Simulation summary

Calculations on a C atom (in C2H6GaN; bonded to 3 H and N; one of 2 alike) of the adsorbed product of the step O-Ga(NMe2)2* + H → O-Ga(NMe2)* + HNMe2 (earlier: Ga(NMe2)3 monomer binds at O-H and loses NMe2 as HNMe2) on α-cristobalite SiO2(101) surface with 4.9 single silanol groups per nm² (adsorbed at an areal density of 0.61/nm²) with HSE06 ΔSCF on r²SCAN+rVV10 geometries (remark: its lab check passed, but had no case like this; the product may have lower forms) yield a C 1s binding energy (referenced to the vacuum level of the adsorbate-free surface, calibrated to one measured line) of 291.24 eV.
Calculations on the dissociation of adsorbed SiH3Cl into adsorbed SiH2Cl and H on CO-precovered Ni/Si-terminated NiSi(111) (8.6 CO/nm²) (surface cell area 1.16 nm²) with optB88-vdW//rev-vdW-DF2 (remark: not checked against measurements; the surface itself rearranges; the layer rearranges into a higher form than its reference, and a lower one may exist) yield a ΔE of reaction with adsorbates at infinite separation of -0.22 eV.
With LAK on r²SCAN geometries, we obtain for a Zn atom (with a share of the trapped electrons; neighbours O at 1.96, 1.99 and 2.08 Å; nearest metal Zn at 2.48 Å; 1.87 Å from the defect) at an O vacancy (charge 0; the missing O was bonded to 4 Zn; nearest metals Zn at 1.5 Å, Zn at 1.5 Å, Zn at 1.9 Å, Zn at 2.4 Å and Zn at 3.4 Å) in gallium zinc oxide (amorphous, 1 Ga per 5 Zn) (remark: such values missed their lab check; a learned potential made the glass) a ⁶⁷Zn NMR quadrupolar coupling parameter C_Q of 18.5 MHz and an EFG asymmetry parameter η of 0.34.
With r²SCAN, we obtain for an O atom (bonded to 2 In and 1 Ga; 3.20 Å from the defect) at an O vacancy (charge 0; the missing O was bonded to 3 In and 1 Ga; nearest metals In at 1.6 Å, In at 2.0 Å, Ga at 2.4 Å, In at 2.4 Å and In at 3.7 Å) in indium gallium oxide (amorphous, 1 In per 1 Ga) (remark: not checked against measurements; a learned potential made the glass; with the core hole its sign may differ) an O 1s XPS binding energy shift (initial-state approximation) referenced to the mean of all O sites in the defect-free film of 0.20 eV and a defect-induced initial-state shift in the O 1s binding energy of the same atom of 0.01 eV.